Computed values

r2SCAN predicts that a neutral La-on-Te antisite (next to 4 Ca and 2 La) in CaLa4Te5 [I4/mmm] (50-atom cell) has a D(E) averaged from about 0.4 eV below to about 0.4 eV above EF of 0.635 states/eV per atom.
BEEF-vdW gives copper thiophosphate [P-43m] a D(E) averaged from about 0.4 eV below to about 0.4 eV above EF of 0.199 states/eV per atom.
PBEsol gives a Hg substitutional on Al (next to 6 Al and 6 Ti) in HfGa2-type TiAl2 (substituted fraction x = 1/16) a D(E) averaged from about 0.4 eV below to about 0.4 eV above EF of 0.467 states/eV per atom.
PBEsol gives a Zn substitutional on In (11-fold site) in Pt2In3 [P-3m1] (substituted fraction x = 1/18) a D(E) averaged from about 0.4 eV below to about 0.4 eV above EF of 0.248 states/eV per atom.
PBEsol gives a neutral missing Si atom (8-fold site) in Nb5Si4 [P6_3/mcm] (periodic cell with 36 atoms) a D(E) averaged from about 0.4 eV below to about 0.4 eV above EF of 0.506 states/eV per atom.
optB88-vdW predicts that a neutral Hf vacancy (next to 2 S and 4 Se) in Hf4SSe4Te3 [P1] (24-atom cell) (remark: doubtful: the cell, or its vacuum, may be too small for this result) has a D(E) averaged from about 0.4 eV below to about 0.4 eV above EF of 0.369 states/eV per atom.
r2SCAN predicts that a Cl substitutional on S (site 1 of 3) in a sheet of TaWS3Se (substituted fraction x = 1/18) has a D(E) averaged from about 0.4 eV below to about 0.4 eV above EF of 0.331 states/eV per atom.
r2SCAN gives CaIr2SiGe [P4/nmm] a D(E) averaged from about 0.4 eV below to about 0.4 eV above EF of 0.411 states/eV per atom.
AM05 gives MgTi2Sn [P4/mmm] a D(E) averaged from about 0.4 eV below to about 0.4 eV above EF of 1.043 states/eV per atom.
LDA gives a Cd substitutional on Al (4-fold site) in LaAl [Cmcm] (12.5% Cd doping) a D(E) averaged from about 0.4 eV below to about 0.4 eV above EF of 0.723 states/eV per atom.
r2SCAN+SOC predicts that a Cd substitutional on Au (next to 5 Au and 6 Cu) in Au6Cu5 [Immm] (substituted fraction x = 1/18) has a D(E) averaged from about 0.4 eV below to about 0.4 eV above EF of 0.289 states/eV per atom.
HSE06 gives a Bi substitutional on Sn (4-fold site) in SrPdAuSn2 [Cmme] (substituted fraction x = 1/12) a D(E) averaged from about 0.4 eV below to about 0.4 eV above EF of 0.365 states/eV per atom.
PBEsol predicts that the neutral C interstitial in Sc3O [P6_3/mcm] (periodic cell with 24 atoms) has a D(E) averaged from about 0.4 eV below to about 0.4 eV above EF of 1.018 states/eV per atom.
PBEsol gives a neutral Co antisite on the Ni site in Co2PtNiAl4 [R-3m] (periodic cell with 32 atoms) a D(E) averaged from about 0.4 eV below to about 0.4 eV above EF of 0.506 states/eV per atom, a spin polarization near EF of -7.03 %, a M_tot per cell of 5.343 μB and a largest atomic spin magnetic moment of 0.671 μB.
PBEsol gives La4Pt3Pb [Pmm2] a D(E) averaged from about 0.4 eV below to about 0.4 eV above EF of 0.700 states/eV per atom.
LDA gives a neutral missing La atom in LaScNiP2 [P6_3mc] (periodic cell with 30 atoms) a D(E) averaged from about 0.4 eV below to about 0.4 eV above EF of 0.426 states/eV per atom.
PBEsol predicts that an Ag substitutional on Ni (site 1 of 5) in VNi14Ga [P4/mmm] (substituted fraction x = 1/28) has a D(E) averaged from about 0.4 eV below to about 0.4 eV above EF of 1.317 states/eV per atom, a spin polarization near EF of -33.08 %, a M_tot per cell of 8.082 μB and a largest atomic spin magnetic moment of 0.679 μB.
PBEsol predicts that an Au substitutional on Ru in RuCo2Ni [P4/mmm] (12.5% Au doping) has a D(E) averaged from about 0.4 eV below to about 0.4 eV above EF of 1.436 states/eV per atom, a spin polarization near EF of -5.36 %, a M_tot per cell of 26.61 μB and a largest atomic spin magnetic moment of 1.301 μB.
r2SCAN gives an Au substitutional on Pt (site 1 of 3) in Sr2HfPt4Ge3 [C222] (substituted fraction x = 1/12) a D(E) averaged from about 0.4 eV below to about 0.4 eV above EF of 0.521 states/eV per atom.
r2SCAN predicts that a Si substitutional on Al in Sr3Al2SnO9 [P-3m1] (25% Si doping) (remark: doubtful: the average over energy may be far from the value at the Fermi level itself, and can even change the other way) has a D(E) averaged from about 0.4 eV below to about 0.4 eV above EF of 0.476 states/eV per atom.
HSE06 predicts that a Ta substitutional on W (site 1 of 2) in W2Ru5Co [Amm2] (substituted fraction x = 1/8) has a D(E) averaged from about 0.4 eV below to about 0.4 eV above EF of 0.674 states/eV per atom.
mBEEF gives ScVFe4 [F-43m] (remark: doubtful) a D(E) averaged from about 0.4 eV below to about 0.4 eV above EF of 0.768 states/eV per atom, a spin polarization near EF of -44.42 % and a largest atomic spin magnetic moment of 2.497 μB.
rVV10 gives a neutral Mo antisite on the Nb site (site 1 of 2) in Nb2MoVS8 [Pmm2] (periodic cell with 24 atoms) a D(E) averaged from about 0.4 eV below to about 0.4 eV above EF of 0.393 states/eV per atom, a spin polarization near EF of -19.30 %, a M_tot per cell of 3.489 μB and a largest atomic spin magnetic moment of 1.018 μB.
LDA gives the neutral He interstitial in Ir3B2 [Fdd2] (periodic cell with 30 atoms) a D(E) averaged from about 0.4 eV below to about 0.4 eV above EF of 0.554 states/eV per atom.
r2SCAN+SOC predicts that Sr2Pd3InGe4 [C222] has a D(E) averaged from about 0.4 eV below to about 0.4 eV above EF of 0.404 states/eV per atom.
PBEsol predicts that Mg2CuPt11Ga2 [Cm] (well-separated dopants) has a D(E) averaged from about 0.4 eV below to about 0.4 eV above EF of 0.641 states/eV per atom and a pair binding energy (negative = bound) of -0.241 eV.
WC+SOC predicts that Cu substituting for Pt (site 1 of 4) in RuRh4Pt7 [P-3m1] (14.3% Cu) has a D(E) averaged from about 0.4 eV below to about 0.4 eV above EF of 1.404 states/eV per atom.
r2SCAN+SOC predicts that Zr4CuAs [P4/mcc] has a D(E) averaged from about 0.4 eV below to about 0.4 eV above EF of 0.837 states/eV per atom.
HSE12 gives a N substitutional on S (6-fold site) in Ca3Sc3ZnS8 [R-3m] (substituted fraction x = 1/16) a D(E) averaged from about 0.4 eV below to about 0.4 eV above EF of 0.133 states/eV per atom.
r2SCAN+SOC gives a neutral Zn vacancy (site 3 of 3) in Sr2AuZn4Sn3 [P-4m2] (30-atom cell) a D(E) averaged from about 0.4 eV below to about 0.4 eV above EF of 0.336 states/eV per atom.
PBEsol gives a Zn substitutional on Si in dihafnium silicide [I4/mcm] (substituted fraction x = 1/8) a D(E) averaged from about 0.4 eV below to about 0.4 eV above EF of 0.622 states/eV per atom.
BEEF-vdW predicts that a neutral Se vacancy (site 3 of 3) in NbW3S2Se6 [Imm2] (24-atom cell) has a D(E) averaged from about 0.4 eV below to about 0.4 eV above EF of 0.409 states/eV per atom.